First-principles data

crystal, symmetry, theory, result
Ca2Pt4GeAs3, P-4m2, DFT (r2SCAN), average Bader charge of Ca 1.47 e; average Bader charge of Pt -0.81 e; average Bader charge of Ge 0.38 e; average Bader charge of As -0.02 e
intermetallic VCrCoIr, "Pmmm, orthorhombic", DFT (r2SCAN), average Bader charge of V 1.12 e; average Bader charge of Cr 0.74 e; average Bader charge of Co -0.32 e; average Bader charge of Ir -1.55 e
hafnium zirconium carbide (Hf2Zr2C3), "C2/m, monoclinic", DFT (r2SCAN), average Bader charge of Hf 1.73 e; average Bader charge of Zr 1.54 e; average Bader charge of C -2.19 e
Ca2NiPoO6, P21/c, r²SCAN+U, average Bader charge of Ca 1.61 e; average Bader charge of Ni 1.39 e; average Bader charge of Po 2.93 e; average Bader charge of O -1.26 e
CrZr2Se4, C2/m, DFT (r2SCAN), average Bader charge of Cr 1.06 e; average Bader charge of Zr 1.82 e; average Bader charge of Se -1.17 e
calcium copper germanide (Ca2CuGe6), "Amm2, orthorhombic", DFT (r2SCAN), average Bader charge of Ca 1.38 e; average Bader charge of Cu -0.33 e; average Bader charge of Ge -0.41 e
intermetallic Ba2InGa2, "C2/c, monoclinic", DFT (r2SCAN), average Bader charge of Ba 1.15 e; average Bader charge of In -0.61 e; average Bader charge of Ga -0.84 e
Y2Ni3AuSi4, P-4m2, DFT (r2SCAN), average Bader charge of Y 1.73 e; average Bader charge of Ni -0.79 e; average Bader charge of Au -1.32 e; average Bader charge of Si 0.06 e
Heusler YbAu2In, -, DFT (r2SCAN), average Bader charge of Yb 1.49 e; average Bader charge of Au -0.98 e; average Bader charge of In 0.47 e
RbGeIBr2, "P2_1/m, monoclinic", r²SCAN+rVV10, average Bader charge of Rb 0.85 e; average Bader charge of Ge 0.84 e; average Bader charge of I -0.50 e; average Bader charge of Br -0.60 e
Pt4AuIn, P21/m, DFT (r2SCAN), average Bader charge of Pt -0.24 e; average Bader charge of Au -0.15 e; average Bader charge of In 1.12 e
intermetallic Ti2Co3Ga2, "R-3m, rhombohedral", DFT (r2SCAN), average Bader charge of Ti 1.35 e; average Bader charge of Co -0.91 e; average Bader charge of Ga 0.01 e
C6H11N2O4P, C2221, r²SCAN+rVV10, average Bader charge of C 0.68 e; average Bader charge of H 0.07 e; average Bader charge of P 3.51 e; average Bader charge of O -1.29 e; average Bader charge of N -1.62 e
(O2)PtF6, "R-3, rhombohedral", r²SCAN+rVV10, average Bader charge of Pt 2.41 e; average Bader charge of O 0.22 e; average Bader charge of F -0.48 e
Na3La2PuTe6, C2/m, r²SCAN+rVV10, average Bader charge of Na 0.86 e; average Bader charge of La 1.75 e; average Bader charge of Pu 1.62 e; average Bader charge of Te -1.28 e
LaAlMoO6, P312, DFT (r2SCAN), average Bader charge of La 2.31 e; average Bader charge of Al 2.59 e; average Bader charge of Mo 2.90 e; average Bader charge of O -1.30 e
intermetallic ScPd5, "Cmmm, orthorhombic", DFT (r2SCAN), average Bader charge of Sc 1.67 e; average Bader charge of Pd -0.33 e
LaRh2Ga, Pmmn, DFT (r2SCAN), average Bader charge of La 1.45 e; average Bader charge of Rh -0.85 e; average Bader charge of Ga 0.24 e
thallium indium iodide (Tl2InI5), "Cm, monoclinic", r²SCAN+rVV10, average Bader charge of Tl 0.65 e; average Bader charge of In 1.18 e; average Bader charge of I -0.50 e
scandium manganese germanide (Sc2MnGe2), "P4/mbm, tetragonal", DFT (r2SCAN), average Bader charge of Sc 1.50 e; average Bader charge of Mn 0.04 e; average Bader charge of Ge -1.52 e
ordered K0.2Na0.8Cl, "R-3m, rhombohedral", DFT (r2SCAN), average Bader charge of K 0.84 e; average Bader charge of Na 0.88 e; average Bader charge of Cl -0.88 e
cesium tin selenide (Cs2SnSe3), "C2/m, monoclinic", r²SCAN+rVV10, average Bader charge of Cs 0.81 e; average Bader charge of Sn 1.25 e; average Bader charge of Se -0.95 e
Ag2SnTeSe2, "Cmc2_1, orthorhombic", r²SCAN+rVV10, average Bader charge of Ag 0.29 e; average Bader charge of Sn 1.06 e; average Bader charge of Te -0.38 e; average Bader charge of Se -0.63 e
cerium cobalt gallium germanide (Ce2CoGa9Ge2), "P4/nmm, tetragonal", DFT (r2SCAN), average Bader charge of Ce 1.37 e; average Bader charge of Co -0.54 e; average Bader charge of Ga -0.06 e; average Bader charge of Ge -0.81 e